Calculated properties

Calculations on Ge solute at the fcc Ir Σ5 (001) twist grain boundary (1 solute atom per 0.74 nm²) with r²SCAN (remark: not checked against measurements) yield a segregation energy to the free surface, referenced to a substitutional solute in bulk Ir, without solute migration to another surface site after cleavage (negative favours segregation) of -2.08 eV.